Calculated properties

According to ωB97X-D3(BJ), the reactant complex of the gas-phase abstraction Co(tmeda)Cl2 + OH → Co(CH3N(CH2)CH2CH2N(CH3)CH3)Cl2 + H2O (triplet; tmeda: tetramethylethylenediamine) (remark: spin-contaminated) has an entropy relative to the separated reactants at 298 K and 1 bar of -177.5 J/(mol K), a length of the extra cobalt-oxygen bond connecting the two reaction partners of 1.77 angstrom, a Mayer bond order for the additional inter-reactant Co-O bond of 1.09, a sum of Hirshfeld charges on the atoms of the first reactant of 0.20 e and a sum of atomic spin populations over the first reactant of 1.89.

According to hybrid DFT (HSE06), N on O's site next to Na on Zn's site in wurtzite ZnO (P63mc) (charge -1, spin 1/2, about C3v symmetry, nucleus: O with 4 Zn at 1.96 to 1.99 Å, 3.29 Å from the atom with the most spin, mean of 6 alike) has a ¹⁷O isotropic hyperfine coupling constant of 1.81 MHz, a ¹⁷O anisotropic HFCC A$_{aniso}$ (A∥ = A$_{iso}$ + 2A_aniso) of -0.20 MHz, a ¹⁷O nuclear quadrupole coupling e²Qq/h of -0.35 MHz, a η of 0.52, a Voronoi spin population of the atom of -0.001 electrons and an atomic p spin population ρ$_{p}$ (PAW sphere) of -0.001 electrons.

According to DFT (r2SCAN), Pt on Ti's site in rutile TiO2 (P42/mnm) (net spin 2 μB at charge +2 and 1 μB at charge +1) (remark: the spin is unsure; depends on the cell's size) has a generalised configuration coordinate offset ΔQ between the +2 and +1 charge states of 1.35 amu^½ Å and a max. atomic displacement, +2/+1 of 0.06 angstrom.

According to r²SCAN+rVV10//rev-vdW-DF2, bond scission in adsorbed SiCl$_{3}$I yielding SiCl$_{3}$* + I* on the Si/Ti-terminated (131) plane of the C54 polymorph of TiSi$_{2}$ (Miller indices for a < b < c) (remark: not checked against measurements; an adsorbate has partly split) has a reaction energy with each species adsorbed separately of -1.39 eV.

At the harmonic transition-state theory on rev-vdW-DF2 level, H loss from Si$_{3}$H$_{8}$* to give SiH$_{3}$SiH$_{2}$SiH$_{2}$* and H* on the Si-terminated (110) facet of Mo$_{3}$Si already carrying 5.9 I adatoms per nm² (surface cell area 1.35 nm²) (remark: this method missed its lab check on clean surfaces' barriers; the barrier may be far too high, as the top wasn't joined to the reactant; getting through the layer probably has a higher barrier; no saddle, as the path falls straight to the products) shows a log10 of the reverse reaction rate per site in s⁻¹ at unit coverages and 300 °C of 9.6 and a log10(s$_{r}$) at 300 °C, with s$_{r}$ the reactive sticking coefficient without blocking by the layer of -9.3.

According to harmonic transition-state theory on rev-vdW-DF2, the reaction Ir(C2H4)(Cp)* → Ir(Cp)* + C2H4* on Ir(111) (remark: this method missed its lab check on barriers; an adsorbate's ring lies on the surface, and has nearly left its metal; the barrier may be far too high, as the path may not begin at the reactant's lowest pose) has a lg(k$_{fwd}$/s⁻¹) at 200 °C of 3.3, a lg(k$_{fwd}$/s⁻¹) at 300 °C of 5.2 and a lg(k$_{fwd}$/s⁻¹) at 400 °C of 6.5.

According to DFT (PBEsol), Ti on the Ni site in NiSi$_{2}$ (Fm$\bar{3}$m) (remark: not checked against measurements; the real crystal may never be dilute in its defects; only metastable, as the same atoms are lower as a pair) has a ΔE$_{f}$ relative to the most stable Ti site (Si-rich limit set by E$_{f}$ = 0 for a native defect) of 0.50 eV.

According to r²SCAN on HSE06 geometries, C on the Al site next to Zr on the Al site in alpha-Al$_{2}$O$_{3}$ (charge +1, spin 1/2, about C3 symmetry, nucleus: O with 1 C at 1.39 Å and 3 Al at 1.96 to 2.21 Å, 1.39 Å from the atom with the most spin, mean of 3 alike) (remark: this charge is never the stable one; in a test radical the isotropic part was over 25% off the all-electron value) has a ¹⁷O isotropic hyperfine coupling constant of -42.8 MHz and a ¹⁷O anisotropic HFCC A$_{aniso}$ (A∥ = A$_{iso}$ + 2A_aniso) of -12.7 MHz.